DFT-PBEsol run on Y2GeO5 [C2/c], Co-on-Ge substitution, 1 out of 4 finished: substitutional energy = 3.79 eV
DFT-r2SCAN run on TaNbRu4Rh2 [P4/mmm], W substituting for Nb, 1 in 4 finished: substitutional energy = 0.67 eV
DFT-HSE06 run on ordered Cd0.8Zn0.2S0.8Te0.2 [R3m], Au-on-Cd substitution (site 4 of 4), 1 out of 16 finished: substitutional energy = 2.55 eV
PET-OMat-S (machine-learned potential) run on SrCuGa2Al [I-4m2], Ni substituting for Cu, 1 in 5 finished: substitutional energy = -0.18 eV
DFT-r2SCAN run on MgTe (magnesium telluride) [F-43m], Bi-on-Mg substitution, 1 out of 16 finished: substitutional energy = 3.65 eV
DFT (LDA) run on D022 Al3V [I4/mmm], Ga-on-vanadium substitution, 1 out of 9 (remark: doubtful: it includes the strain energy of another functional's geometry) finished: substitutional energy = 2.53 eV
BEEF-vdW run on intermetallic HfPtNi4 [F-43m], Cu-on-Pt substitution, 1 out of 4 finished: substitutional energy = 0.86 eV
DFT-PBEsol run on Sc2MnS4 (scandium manganese sulfide) [C2/m], Cu-on-Mn substitution, 1 out of 4 finished: substitutional energy = 0.93 eV
MACE-MPA-0 (machine-learned potential) run on ordered In0.5Ga0.5P0.375As0.625 [Pm], Bi-on-As substitution (site 3 of 5), 1 out of 10 finished: substitutional energy = 1.07 eV
PET-OMat-S (machine-learned potential) run on GaMo2C MAX phase [P63/mmc], Pt-on-Mo substitution, 1 out of 16 finished: substitutional energy = 1.02 eV
DFT-HSE06 run on ilmenite-type ZnSnO3 [R-3], Rh substituting for Zn, 1 in 8 (remark: doubtful: a missing or small moment may come from starting with too little spin, or none) finished: substitutional energy = 3.36 eV
DFT-HSE06 run on Sc4Ir7Ge6 (scandium iridium germanide) [Im-3m], Ti-on-Sc substitution, 1 out of 8 finished: substitutional energy = 1.25 eV
SevenNet-l3i5 (machine-learned potential) run on Al4Ga2N3P3 [Cm], Fe-on-Ga substitution (4-fold site), 1 out of 4 finished: substitutional energy = 0.98 eV
DFT-HSE06 run on In2Ga2As3Sb [Pmm2], Zn substituting for Ga (next to 4 As), 1 in 8 (remark: doubtful) finished: substitutional energy = 0.70 eV
DFT-PBEsol run on Ni2Ge (nickel germanide) [P63/mmc], Pb-on-Ge substitution, 1 out of 12 finished: substitutional energy = 2.06 eV
DFT-r2SCAN run on Mn2Pd4SnSb (manganese palladium tin antimonide) [R-3m], Co-on-Mn substitution, 1 out of 8 finished: substitutional energy = 1.32 eV
DFT-PBEsol run on Sn3Ge3Se5Te [P3m1], Sb-on-Sn substitution (site 2 of 3), 1 out of 9 finished: substitutional energy = 0.89 eV
r2SCAN+rVV10 run on ordered In0.125Ga0.875P0.75Sb0.25 [Pm], Sn-on-Sb substitution (next to 3 Ga and 1 In), 1 out of 4 (remark: doubtful) finished: substitutional energy = 0.81 eV
r2SCAN+rVV10 run on fluorite-type PtAl2 [Fm-3m], Bi substituting for Al, 1 in 16 (remark: doubtful: it includes the strain energy of another functional's geometry) finished: substitutional energy = 1.98 eV
DFT-r2SCAN run on CsCl2 (cesium chloride) [I4/mmm], Sr-on-Cs substitution, 1 out of 10 (remark: doubtful: the cell's symmetry or starting geometry may have kept it from a lower structure) finished: substitutional energy = -2.58 eV
MACE-MPA-0 (machine-learned potential) run on intermetallic TaIrCu4 [F-43m], Li-on-Cu substitution, 1 out of 16 finished: substitutional energy = -0.01 eV
DFT-HSE06 run on intermetallic Sr2Zn5Sn3 [Cmm2], Ca-on-Sr substitution (next to 4 Sn and 12 Zn), 1 out of 6 finished: substitutional energy = 0.29 eV
DFT-PBEsol run on MgCrO3 (magnesium chromium oxide) [R-3], Ga-on-Cr substitution, 1 out of 8 finished: substitutional energy = 0.64 eV
mBEEF run on intermetallic HfPd5Al [P4/mmm], Pt-on-Pd substitution (12-fold site), 1 out of 20 (remark: doubtful: it includes the strain energy of another functional's geometry) finished: substitutional energy = -0.29 eV
DFT-HSE06 run on ZrTaCSn [P-3m1], N substituting for C (next to 6 Zr), 1 in 8 finished: substitutional energy = -1.33 eV
MACE-MPA-0 (machine-learned potential) run on ordered InAs0.75Sb0.25 [I-42m], P-on-As substitution (site 2 of 2), 1 out of 12 finished: substitutional energy = 0.07 eV
SevenNet-0 (machine-learned potential) run on Zr4C3O [Cmmm], P-on-O substitution, 1 out of 4 finished: substitutional energy = 3.84 eV
AM05 run on CuLa3SiSe7 [P63], Bi-on-Se substitution (site 2 of 3), 1 out of 14 (remark: doubtful: it includes the strain energy of another functional's geometry) finished: substitutional energy = 3.18 eV
DFT-HSE06 run on Mo2AlC [R3m], Ta substituting for Mo (site 2 of 2), 1 in 14 finished: substitutional energy = -0.84 eV
DFT-PBEsol run on TiVInC (titanium vanadium indium carbide) [P-3m1], Zn-on-In substitution, 1 out of 8 finished: substitutional energy = 0.20 eV
r2SCAN+rVV10 run on Ni4Ti3Ge2Si2 [C2/m], Pd-on-Ni substitution, 1 out of 12 (remark: doubtful: it includes the strain energy of another functional's geometry) finished: substitutional energy = 0.35 eV
DFT-PBEsol run on SiN2 [Pa-3], Mo-on-Si substitution, 1 out of 16 finished: substitutional energy = 5.40 eV